Computed values

(001)-oriented polar orthorhombic Hf0.5Zr0.5O2 (space group Pca2_1) between short-circuited (110)-oriented molybdenum electrodes, ordered-alloy slab of 8 cation planes, bcc Mo strained to fit the slab, abrupt single-domain approximation, all terminating cations at the upper interface exchanged for Al with 1/2 O taken out there for each, downward polarization with respect to cubic fluorite
functional: RPBE on r2SCAN+rVV10 geometries
remark: not checked against measurements
through-thickness electric field in the film (positive along P, negative against it): -6.9 MV/cm

indium gallium zinc oxide InGaZnO4 (P2/m), oxygen–gallium defect pair (O_{i}–Ga_{Zn}), row-ordered Ga/Zn, charge state -1, at the O site coordinated by 2 Ga (1.89–1.90 Å) and 2 Zn (1.99–2.34 Å)
functional: r²SCAN
remark: such values missed their lab check, which had only other elements
initial-state shift in Ga 2p core-electron binding energy (ΔCEBE) from its perfect-crystal value, for a single atom 1.2 Å from the defect center: -1.15 eV
initial-state shift in Zn 2p core-electron binding energy (ΔCEBE) from its perfect-crystal value, for a single atom 2.3 Å from the defect center: -0.67 eV
initial-state shift in Ga 2p core-electron binding energy (ΔCEBE) from its perfect-crystal value, for a single atom 2.5 Å from the defect center: -0.68 eV
initial-state shift in Ga 2p core-electron binding energy (ΔCEBE) from its perfect-crystal value, for a single atom 2.6 Å from the defect center: -0.42 eV
initial-state shift in Zn 2p core-electron binding energy (ΔCEBE) from its perfect-crystal value, for a single atom 3.2 Å from the defect center: -0.87 eV

aqueous conversion of [Sr(C2H6O7P2)(H2O)5] (square antiprismatic, singlet, ligand bound by 1 alcohol OH and 2 phosphoryl O, protonated at coordinated alcohol O and phosphoryl O ×2) to [Sr(C2H6O7P2)(H2O)6] (dodecahedral, singlet, ligand bound by 1 alcohol OH and 1 phosphoryl O, protonated at coordinated alcohol O and phosphoryl O ×2), balanced by liquid water; ligand, in any protonation state: 1-hydroxyethane-1,1-diphosphonate
functional: r2SCAN-D4/SMD//B3LYP-D4 with no outer waters
remark: not checked against measurements
standard Gibbs energy change at 25 °C: 13.2 kJ mol⁻¹

PdCoO2 delafossite, r2SCAN-relaxed structure
functional: HSE
ballistic conductance per unit area across the (0001) plane: 0.0328 ×10¹⁵ S/m²
ballistic conductance per unit area across the (10-10) plane: 0.384 ×10¹⁵ S/m²
ballistic conductance per unit area across the (11-20) plane: 0.414 ×10¹⁵ S/m²
ballistic conductance per unit area across the (10-11) plane: 0.381 ×10¹⁵ S/m²

gas-phase reaction ScCl3(OH2) → ScCl3 + H2O
functional: ωB97M(2)//PBE0-D3(BJ)
remark: not checked against measurements
BDE at 298 K: 122.7 kJ mol⁻¹

adsorbate layer of OH on Si-terminated C54-type TiSi2(111), cell cross-section 1.36 nm^2
functional: r2SCAN+rVV10//rev-vdW-DF2
remark: not checked against measurements; the surface itself rearranges; lies above a mixture of thinner and denser layers in rev-vdW-DF2
E_f per adsorbate at 2.2 nm⁻² (average, referenced to H2O(g) and H2(g)): -1.07 eV
E_f per adsorbate at 4.4 nm⁻² (average, referenced to H2O(g) and H2(g)): -1.12 eV

monoclinic HfO2 (P21/c), oxygen-site nitrogen, 3-coordinate O site, mean O–Hf bond length 2.08 Å, spin-only moments 1 μB (charge 0) and 0 μB (charge -1), charge -1 in a higher-lying local minimum
functional: HISS
remark: one charge is never the lowest (negative U); the host also self-traps holes; such barriers missed their lab check, and real ones can be far lower
Eb,p (classical, CC diagram, q = -1 before capture): 0.52 eV
Marcus hole-capture barrier, q = -1: 0.49 eV

Al-terminated θ-CuAl2(110) roughened by 0.75 monolayer of its own atoms on random lattice sites, mean of 2 samples, cut with its top layer 1.35 Å above the next (Al) layer, termination variant 1, 163 Å² surface cell
functional: r²SCAN
remark: not checked against measurements
fraction of reflected electrons with conserved in-plane wavevector: 0.30
electron band-switching probability on reflection: 0.48